DFT results

Compound, Space group, Functional, B_0 [GPa]
CsPt2Bi2, C2/m, r2SCAN+rVV10, 32